MgZnAl4O8 (space group R3m); an optimally tuned hybrid (PBE-based); optimally tuned short-range exact-exchange fraction 33.8 %; spread of the WF selected for tuning 0.82 Å²
AlAsSe3 (space group C2/m); an optimally tuned hybrid (PBE-based); optimally tuned short-range exact-exchange fraction 34.7 %; spread of the WF selected for tuning 2.28 Å²
ordered Ga<sub>0.8</sub>Al<sub>0.2</sub>N (space group I-4m2); an optimally tuned hybrid (PBE-based); optimally tuned short-range exact-exchange fraction 26.4 %; spread of the WF selected for tuning 1.38 Å²
Mo<sub>2</sub>Na<sub>2</sub>O<sub>7</sub> (space group C2/m); an optimally tuned hybrid (PBE-based); optimally tuned short-range exact-exchange fraction 23.4 %; spread of the WF selected for tuning 1.02 Å²
AlNbO<sub>6</sub>Sr<sub>2</sub> (space group Fm-3m); an optimally tuned hybrid (PBE-based); optimally tuned short-range exact-exchange fraction 25.5 %; spread of the WF selected for tuning 1.22 Å²
YAgF4 (space group P3); an optimally tuned hybrid (PBE-based); optimally tuned short-range exact-exchange fraction 47.8 %; spread of the WF selected for tuning 1.49 Å²
I<sub>6</sub>SbY (space group R3); an optimally tuned hybrid (PBE-based); optimally tuned short-range exact-exchange fraction 39.4 %; spread of the WF selected for tuning 2.37 Å²
RbTlSn2O3 (space group P213); an optimally tuned hybrid (PBE-based); optimally tuned short-range exact-exchange fraction 41.6 %; spread of the WF selected for tuning 2.08 Å²
Au<sub>2</sub>O<sub>3</sub>Si (space group C2/c); an optimally tuned hybrid (PBE-based); optimally tuned short-range exact-exchange fraction 35.9 %; spread of the WF selected for tuning 1.25 Å²
La<sub>3</sub>SbTe<sub>3</sub> (space group P2<sub>1</sub>3); an optimally tuned hybrid (PBE-based); optimally tuned short-range exact-exchange fraction 16.0 %; spread of the WF selected for tuning 5.07 Å²
α-GaLiO<sub>2</sub> (space group R-3m); an optimally tuned hybrid (PBE-based); optimally tuned short-range exact-exchange fraction 27.3 %; spread of the WF selected for tuning 1.17 Å²
As<sub>7</sub>Cs<sub>7</sub>GeS<sub>15</sub> (space group P1); an optimally tuned hybrid (PBE-based); optimally tuned short-range exact-exchange fraction 28.9 %; spread of the WF selected for tuning 2.40 Å²